Simulation summary

With r2SCAN-D4/SMD//B3LYP-D4, we obtain for the aqueous cleavage of the Hf-O bond of Hf(OH)3-OZr(OH)3 (a cluster model of doped or mixed HfO2) by HF with H3O⁺ (3 more waters included explicitly, 1 mol dm⁻³ etchant with its components already associated, metal first takes up the new ligand) (remark: this method missed its lab check; includes the metal's uptake of water; the metal may hold too few waters; forms with a further bridge, which can be much lower, were left out) a ΔG(separated reactants → product complex) at 25 °C of -163.2 kJ mol⁻¹.

Calculations on the acid attack by aqueous H$_{3}$O⁺ that hydrolyzes the Si-O bond of the Si oxynitride model cluster SiF$_{3}$-OSi(NH$_{2}$)$_{3}$ (with 3 extra explicit water molecules and 1 M etchant, via an associative route) with LC-ωPBE-D3(BJ)/SMD//B3LYP-D4 (remark: this method missed its lab check) yield a ΔG(separated reactants → product complex) at 25 °C of -30.2 kJ mol⁻¹.

Calculations on HF$_{2}$⁻-induced splitting of SiH$_{2}$(OH)-GeH$_{3}$ (SiGe model cluster) at its Si–Ge bond under aqueous conditions (with 3 extra explicit water molecules and 1 M etchant, via an associative route) with r2SCAN-D4/SMD//B3LYP-D4 (remark: this method missed its lab check) yield a ΔG(separated reactants → product complex) at 25 °C of -86.7 kJ mol⁻¹.

Calculations on Sc–O bond cleavage in Sc(OH)$_{2}$(H$_{2}$O)-OSc(OH)$_{2}$(H$_{2}$O) (a cluster model of Sc$_{2}$O$_{3}$) by HF in aqueous solution (3 extra explicit H2O, [etchant] = 1 M, incoming ligand coordinates to the metal first) with ωB97M-V/C-PCM//B3LYP-D4 (remark: this method missed its lab check; includes the metal's uptake of water; the metal may hold too few waters; forms with a further bridge, which can be much lower, were left out) yield a ΔG(separated reactants → product complex) at 25 °C of -121.0 kJ mol⁻¹.